Simulation summary

When a neutral Nb vacancy (site 4 of 4) in TaNb7N5 (Amm2) (cell size N_atoms = 26) is calculated with r²SCAN, the mean outward relaxation of the nearest neighbours around the defect is -0.024 angstrom and the maximum atomic displacement in the host lattice is 0.110 angstrom.
We ran HSE on the (11-20) surface plane of Ru3CuAl2 (P-3m1) (6.3 Å thick) and found that its WF is 4.76 eV.